formula	symmetry	case	functional	theoretical minimum vertical band gap [eV]
PbAl2TiO6	I-42m	at 10 GPa	GGA-PBE	1.291
orthorhombic SiGeO4	Cmmm, No. 65	-1.5% biaxial strain parallel to (001)	GW (G0W0 from PBE)	5.816
Mg2HfSiO6	R3	-1.2% uniaxial strain along [0001]	GGA-PBEsol	4.762
Ga2S2Te	I41md	-	PBE0@PBE	3.741